DFT results

compound & symmetry & functional & average volume per atom [Å^3/atom] \\
\hline
NpGe$_{2}$ & C2/c & r²SCAN & 22 \\
Pt5C2O2Cl10 & P-1 & r2SCAN+D4 & 22 \\
Co2NbSi & Fm-3m & r²SCAN & 13 \\
PtOs$_{4}$ & P6$_{3}$/mmc & r²SCAN & 14 \\